Computed values

Task: estimate the AM05 result for Sc₆In₂N in Fm3̄m.
Answer: average DOS within approximately ±0.4 eV of the Fermi level 0.905 states/eV per atom

Task: estimate the HSE06 result for the (100) surface of In3Ga2Sb5 in I-4m2 (4.5 Å film).
Answer: calculated energy band gap 1.32 eV

Task: estimate the HSE06 result for HfMoN in P4/nmm.
Answer: average DOS within approximately ±0.2 eV of the Fermi level 0.278 states/eV per atom

Task: estimate the HSE06 result for a (101) film of Sc₃CuAl₂ (t_film ≈ 12 Å, surface ∥ parent {310}_cubic, outermost Al → Mg).
Answer: work function 3.07 eV

Q: What does r2SCAN+SOC give for the (11-20) surface of Y5P4Sb in R-3m (8.0 Å film) (remark: doubtful: it includes the strain energy of another functional's geometry)?
A: The surface energy σ is 1.41 J m⁻².

Q: What does r2SCAN give for a neutral Pd interstitial in PtPdSn4 in P4/mmm (24-atom cell)?
A: The average DOS within approximately ±0.4 eV of the Fermi level is 0.382 states/eV per atom.

Task: estimate the LDA result for Si substituting for As (SiAs) in Sb₂AsS₂ in C2/m (1-in-6 replacement).
Answer: calculated HOMO-LUMO energy gap ΔEHL 0.000 eV

Q: What does HSE06 give for a Pt₄CuGa(100) slab in C2/m (film thickness 11.0 Å)?
A: The average DOS within approximately ±0.2 eV of the Fermi level is 0.405 states/eV per atom.